{"formula": "trigonal GaBPSb", "sg": "P3m1", "case": "-3% uniaxial deformation along [0001]", "xc": "DFT (PBEsol)", "elastic Debye temperature [K]": 441.6}
{"formula": "hexagonal Ga₂La", "sg": "P6/mmm", "xc": "DFT-LDA", "elastic Debye temperature [K]": 337.0}
{"formula": "Ba3CdO4", "sg": "Pm-3m", "xc": "PBE+D3", "elastic Debye temperature [K]": 307.5}
{"formula": "tetragonal InBN₂", "sg": "P4̄m2", "xc": "PET-OMAD-S (machine-learned potential)", "elastic Debye temperature [K]": 662.5}
{"formula": "tetragonal Al₂GaN₃", "sg": "I4̄m2", "xc": "DFT (PBEsol)", "elastic Debye temperature [K]": 774.0}
{"formula": "tetragonal TaZrCN", "sg": "P4/mmm", "xc": "DFT (PBEsol)", "elastic Debye temperature [K]": 619.1}
{"formula": "trigonal MoHfCO", "sg": "P3m1", "xc": "DFT (PBEsol)", "elastic Debye temperature [K]": 500.2}
{"formula": "cubic Tc (technetium)", "sg": "Fm3̄m", "xc": "rVV10", "elastic Debye temperature [K]": 468.6, "measured": "Tc (A3, P63/mmc): Debye temperature = 411 K"}
{"formula": "cubic Ag₃CuBr₄", "sg": "Pm3̄m", "xc": "GFN1-xTB (tight binding)", "elastic Debye temperature [K]": 159.8}
{"formula": "orthorhombic ordered Ta₀.₅Nb₀.₅N", "sg": "Pmm2", "xc": "DFT (PBEsol)", "elastic Debye temperature [K]": 680.4}
{"formula": "hexagonal ordered Si₀.₅Ge₀.₅", "sg": "P6̄m2", "xc": "DFT (PBEsol)", "elastic Debye temperature [K]": 448.2}
{"formula": "trigonal Cu₂AgRu", "sg": "P3m1", "xc": "r2SCAN meta-GGA", "elastic Debye temperature [K]": 319.9}